DFT results

Ge1 Ir2 Zn1 (#225) by HSE06 (remark: doubtful: it includes the strain energy of another functional's geometry) -> formation energy per atom -0.33 eV/atom